DFT results

[LDA] InGa3Sb4 (P-43m): heat of formation = -0.10 eV atom⁻¹
[PET-OMAD-S (machine-learned potential)] trigonal Sn3Si (#156): heat of formation = 0.11 eV atom⁻¹
[MACE-MPA-0 (machine-learned potential)] NiAg2Al5 (Pmm2): heat of formation = -0.10 eV atom⁻¹
[GGA-PBE] tetragonal SrCaPb2Ti4O12 (#139): heat of formation = -2.69 eV atom⁻¹